DFT results

[PET-OMAD-S (machine-learned potential)] CuSbSe [Pnma, No. 62], V_Cu⁰ center, 24-atom cell, from the pure elements: ΔE_f = 0.23 eV
[r2SCAN] GaO5SrTa [C2/c, No. 15]: effective mass of electrons = 0.75 mₑ
[AM05] S2Sb6Te7 [C2/m, No. 12], I_Te center (site 2 of 4), 1 in 21 (remark: doubtful: it includes the strain energy of another functional's geometry): substitutional energy = 0.26 eV
[HSEsol+SOC] AuLa2OP2(110) surface [C2/m, No. 12], 4.0 Å film: VBM depth below vacuum = 4.52 eV
[mBEEF] HfSc5Zn6(010) surface [Cmmm, No. 65], 7.0 Å film (remark: doubtful: it includes the strain energy of another functional's geometry): surface energy γ = 1.37 J m-2
[PBEsol] PbHg3Se4 [Pmn21] (remark: doubtful): effective mass of electrons = 0.98 mₑ
[PBEsol] EuFe2Si2 [I4/mmm, No. 139] (remark: doubtful): net magnetization = 1.16 Bohr magnetons per atom
[MS-B86bl] RuTa5, (010)-oriented film, about 14 Å thick ({110} on the underlying cubic axes), with Hf for the outermost Ta: workfunction = 4.43 eV
[PBEsol+DMFT] Heusler Co2MnSi: largest long-lived d-shell local moment in the paramagnetic state = 3.302 Bohr magnetons, largest instantaneous d-shell magnetic moment = 3.501 Bohr magnetons
[r2SCAN] Sb2Sc2YZr(100) surface [I4mm, No. 107], 8.3 Å film: workfunction = 3.44 eV
[HSEsol] Sc3ZrO6 [P21/m], neutral Sc vacancy (site 1 of 3), 40-atom cell: DOS within ~0.4 eV of E_F = 0.042 states/eV per atom
[r2SCAN+D3(BJ)] InGaAlTe3 [Cm]: volume = 32.5 Å³/atom
[LDA] ordered Cs2.5K0.5Bi [P-6m2, No. 187], V_K⁰ center, 32-atom cell, from the pure elements (remark: doubtful: it includes the strain energy of another functional's geometry): ΔE_f = 1.42 eV
[r2SCAN] NbO8TaTiV [Pmm2, No. 25] (remark: doubtful: it includes the strain energy of another functional's geometry): enthalpy of mixing ΔH_mix from the Pm end members TiV2NbO8 and TiTa2NbO8 = -49.36 meV atom⁻¹
[HSE06] Sc2MnFeCGe2 [Cm], (010) surface, 5.5 Å film: net magnetization = 0.73 Bohr magnetons per atom
[HISS] OZn(11-20) surface [R3m, No. 160], 4.8 Å film: VBM depth below vacuum = 7.32 eV; vs experiment: OZn (P63mc): ionisation energy 7.47 eV